Simulation summary

We ran DFT-PBE on Al₃Cu₂Ni (P3̄m1) and found that its resistivity times mean free path, ρλ (in the basal plane) is 11.97 10⁻¹⁶ Ω m², its resistivity times mean free path, ρλ (along c) is 12.90 10⁻¹⁶ Ω m², its Poisson's ratio (Hill average) is 0.331, its longitudinal speed of sound in a polycrystal is 5.934 km/s, its transverse speed of sound in a polycrystal is 2.982 km/s and its elastic Debye temperature is 425.0 K.

We ran DFT-PBE on MoTiN₂ (P6̄m2) (on the lattice of HfMoN2) and found that its resistivity times mean free path, ρλ (in the basal plane) is 9.528 10⁻¹⁶ Ω m² and its resistivity times mean free path, ρλ (along c) is 12.49 10⁻¹⁶ Ω m².

We ran DFT (LDA) on NiMo (P4/mmm) and found that its resistivity times mean free path, ρλ (in the basal plane) is 4.604 10⁻¹⁶ Ω m² and its resistivity times mean free path, ρλ (along c) is 7.386 10⁻¹⁶ Ω m².

When anti-CdI2-type dititanium oxide (P3̄m1) (at 6 GPa) is calculated with DFT-PBEsol, the resistivity times mean free path, ρλ (in the basal plane) is 22.11 10⁻¹⁶ Ω m² and the resistivity times mean free path, ρλ (along c) is 10.43 10⁻¹⁶ Ω m².

We ran DFT-PBE on CdAg₂Au (P3m1) (on the lattice of AuAg2In) and found that its resistivity times mean free path, ρλ (in the basal plane) is 9.998 10⁻¹⁶ Ω m² and its resistivity times mean free path, ρλ (along c) is 11.00 10⁻¹⁶ Ω m².

We ran DFT-PBEsol on CoFe (P-6m2) and found that its resistivity times mean free path, ρλ (in the basal plane) is 4.149 10⁻¹⁶ Ω m² and its resistivity times mean free path, ρλ (along c) is 4.168 10⁻¹⁶ Ω m².

When TiHfC₂ (P4/mmm) is calculated with DFT-PBEsol, the resistivity times mean free path, ρλ (in the basal plane) is 25.62 10⁻¹⁶ Ω m² and the resistivity times mean free path, ρλ (along c) is 24.44 10⁻¹⁶ Ω m².

When dicalcium nitride (R3̄m) (at 3 GPa) is calculated with DFT-PBE, the resistivity times mean free path, ρλ (in the basal plane) is 21.28 10⁻¹⁶ Ω m² and the resistivity times mean free path, ρλ (along c) is 182.2 10⁻¹⁶ Ω m².

We ran DFT-PBEsol on AlCuPt (P3m1) (on the lattice of NiCuAl) and found that its resistivity times mean free path, ρλ (in the basal plane) is 7.300 10⁻¹⁶ Ω m² and its resistivity times mean free path, ρλ (along c) is 6.703 10⁻¹⁶ Ω m².

When ZrTe2 (P-3m1) is calculated with vdW-DF-C09, the resistivity times mean free path, ρλ (in the basal plane) is 25.50 10⁻¹⁶ Ω m² and the resistivity times mean free path, ρλ (along c) is 56.71 10⁻¹⁶ Ω m².

When hcp magnesium metal (P6₃/mmc) is calculated with RPBE, the resistivity times mean free path, ρλ (in the basal plane) is 10.03 10⁻¹⁶ Ω m² and the resistivity times mean free path, ρλ (along c) is 9.058 10⁻¹⁶ Ω m².

When In (I4/mmm) (at 2 GPa) is calculated with PBE+D4, the resistivity times mean free path, ρλ (in the basal plane) is 6.522 10⁻¹⁶ Ω m² and the resistivity times mean free path, ρλ (along c) is 7.401 10⁻¹⁶ Ω m².

We ran DFT-PBEsol on ZrTiN2 (P-6m2) and found that its resistivity times mean free path, ρλ (in the basal plane) is 22.84 10⁻¹⁶ Ω m² and its resistivity times mean free path, ρλ (along c) is 8.037 10⁻¹⁶ Ω m².

When V₂Se₃Te (P3m1) is calculated with PBE+D3(BJ), the resistivity times mean free path, ρλ (in the basal plane) is 15.13 10⁻¹⁶ Ω m².

When Sr2N (R-3m) (on the lattice of Ca2N) is calculated with DFT-PBE, the resistivity times mean free path, ρλ (in the basal plane) is 22.65 10⁻¹⁶ Ω m² and the resistivity times mean free path, ρλ (along c) is 81.94 10⁻¹⁶ Ω m².

When RhTe (P63/mmc) (on the lattice of RhBi) is calculated with DFT-PBEsol, the resistivity times mean free path, ρλ (in the basal plane) is 10.72 10⁻¹⁶ Ω m² and the resistivity times mean free path, ρλ (along c) is 7.785 10⁻¹⁶ Ω m².